Calculated properties

Calculations on the (1 1 0) surface of Cu2HgGeS2Se2 (Fmm2) (11.2 Å film) with DFT-LDA yield a calculated bandgap of 0.00 eV.
Calculations on FePt2Au3 (Cm) with EAM (force field) yield a V/N of 15.2 Å³/atom.
With N12-SX, we obtain for Ba4PbAt4 (C2/m) a calculated minimum vertical band gap of 0.776 eV.
With DFT (PBEsol), we obtain for Pt2Pd3Zn2 (C2/m) a V/N of 14.3 Å³/atom.
With r2SCAN meta-GGA, we obtain for Pb incorporated on the Ga sublattice in K2LiGaAs2 (Cmce) (1 in 4) (remark: doubtful: the moment doesn't fit the electron count, so bands are partly filled on this k-mesh) a calculated largest Eg near the Fermi energy of 0.304 eV and a calculated HOMO-LUMO gap of 0.000 eV.
With DFT-LDA, we obtain for CaLa2Zn (Immm) (remark: doubtful: it includes the strain energy of another functional's geometry) an E_f of -0.06 eV per atom.
Calculations on the (11-20) surface of GaAl2B2As5 (R3m) (3.8 Å film) with r2SCAN+D4 yield a calculated bandgap of 1.40 eV.
With DFT (PBEsol), we obtain for Sr incorporated on the Ba sublattice in BaCa2LaAg4 (R-3m) (1 in 4) a density of states N(E) averaged over approximately EF ± 0.4 eV of 0.693 states/eV per atom.
With MACE-MPA-0 (machine-learned potential), we obtain for BaInSnH (P3m1) a V/N of 26.6 Å³/atom.
Calculations on BaFeCoP2 (I-4m2) with r2SCAN meta-GGA yield a C33 of 142.2 GPa, a C44 of 56.14 GPa, a Poisson's ratio (Hill) of 0.226, a vL (polycrystal) of 5.680 km s⁻¹, a polycrystalline shear wave velocity of 3.380 km s⁻¹ and an elastic-constant Debye temperature TD of 428.2 K.
Calculations on a neutral Ta vacancy (next to 4 Nb and 4 Ta) in Ta3Nb (P4/mmm) (32-atom cell, Ta-rich) with DFT (PBEsol) yield a formation energy of 2.82 eV.
Calculations on Ta8Pd (I4/mmm) with r2SCAN+SOC yield a density of states N(E) averaged over approximately EF ± 0.4 eV of 0.839 states/eV per atom.
With r2SCAN meta-GGA, we obtain for In4Al4As3Sb5 (Cm) a unit cell dimension a of 12.35 Å, a b of 8.752 Å and a cell length c of 8.738 Å.
Calculations on the (100) surface of Rb2CuAuCl2Br4 (I4/mmm) (14.8 Å film) with r2SCAN meta-GGA yield a surface energy γ of 0.15 J m⁻².
Calculations on Ba3Ru2NiO9 (P-3m1) with mBEEF (remark: not the ground state) yield a density of states N(E) averaged over approximately EF ± 0.4 eV of 0.107 states/eV per atom, a spin polarization P close to the Fermi level of 17.74 % and a maximum atom-resolved spin moment of 1.964 μB.
With rev-vdW-DF2, we obtain for the (100) surface of CsLiI2 (P4/nmm) (11.0 Å film) a surface energy γ of 0.19 J m⁻².
Calculations on a neutral U vacancy in UWB4 (Cmmm) (24-atom cell) with HSE06 hybrid DFT (remark: doubtful) yield a total spin magnetic moment of the cell of 5.946 μB.
With HSE12, we obtain for the (10-10) surface of Ta2RuFe3 (P63/mmc) (8.2 Å film) a net spin moment of 1.39 μB/atom.
With B3LYP, we obtain for Se substituting for I (site 1 of 2) in CuFeBr2I2 (P1) (1 in 8) a calculated largest Eg near the Fermi energy of 1.621 eV, a calculated HOMO-LUMO gap of 1.621 eV, a total spin magnetic moment of the cell of 1 μB and a maximum atom-resolved spin moment of 3.822 μB.
Calculations on a neutral Co vacancy in RuCo2CuAl4 (R-3m) (32-atom cell, from the pure elements) with DFT (PBEsol) yield a formation energy of 0.95 eV.
Calculations on Se substituting for P in LaYP2 (R-3m) (25% Se) with r2SCAN meta-GGA yield a density of states N(E) averaged over approximately EF ± 0.4 eV of 0.245 states/eV per atom.
With r2SCAN meta-GGA, we obtain for a neutral Ni-on-Pd antisite (next to 3 Ni and 9 Pd) in Pd4Ni (R-3m) (35-atom cell) an average nearest-neighbor outward relaxation at the defect site of -0.039 Å and a maximum change in position of a host atom of 0.075 Å.
Calculations on MgRuIrSn (F-43m) with PET-OMat-S (machine-learned potential) yield a bulk modulus K of 171 GPa.
With WC, we obtain for P incorporated on the S sublattice (4-fold site) in covellite CuS (P63/mmc) (16.7% P) a density of states N(E) averaged over approximately EF ± 0.4 eV of 0.335 states/eV per atom.
With r2SCAN meta-GGA, we obtain for Au substituting for Mn in MnAl6 (Cmcm) (1 in 4) a density of states N(E) averaged over approximately EF ± 0.4 eV of 0.313 states/eV per atom.
With AM05, we obtain for the (1 1 1) surface of PtCu3 (Pm-3m) (10.6 Å film) a work function Φ of 5.00 eV.
Calculations on B4TeSe3S4 (P1) with vdW-DF3-opt2 (remark: doubtful: it includes the strain energy of another functional's geometry) yield a mixing enthalpy with respect to P-1 BSeS and P-1 BTeS of 3.586 meV atom⁻¹.
Calculations on RhCu4Zn5 (P4/mmm) with DFT (PBEsol) yield a C33 of 168.4 GPa, a C44 of 95.49 GPa and a Poisson's ratio (Hill) of 0.347.
Calculations on the (11-20) surface of Ti2CoNi2Si4 (P3m1) (3.8 Å film) with PBEsol+DMFT yield a calculated bandgap of 0.00 eV.
With DFT (PBEsol), we obtain for Co2Al3Si (Fd-3m) a density of states N(E) averaged over approximately EF ± 0.4 eV of 0.342 states/eV per atom.
With r2SCAN+SOC, we obtain for Pd6Au5In (Immm) (remark: doubtful: it includes the strain energy of another functional's geometry) an E_f of -0.25 eV per atom.
Calculations on Au substituting for Ag (next to 2 Ag, 5 Al and 5 Cu) in AgCu2Al (Pm) (25% Au) with DFT (PBEsol) yield a density of states N(E) averaged over approximately EF ± 0.4 eV of 0.270 states/eV per atom.